Simulation summary

The recoil ejection of Cl from the surface of Cl/Cu(110) at a coverage of 11.2 atoms/nm² (4.817 eV primary knock-on atom Cl in the topmost position, 2 Cl–Cu bonds to the slab, directed along the normal toward vacuum, 0.72 nm² cell, 0 K, one simulation) was studied in r2SCAN molecular dynamics, where its normal translational energy E_n of Cl at time 10.17 fs equals 4.33 eV, its normal translational energy E_n of Cl at time 21.81 fs equals 3.39 eV, its normal translational energy E_n of Cl at time 34.98 fs equals 2.53 eV, its normal translational energy E_n of Cl at time 49.89 fs equals 1.89 eV, its normal translational energy E_n of Cl at time 66.52 fs equals 1.45 eV and its normal translational energy E_n of Cl at time 84.66 fs equals 1.20 eV.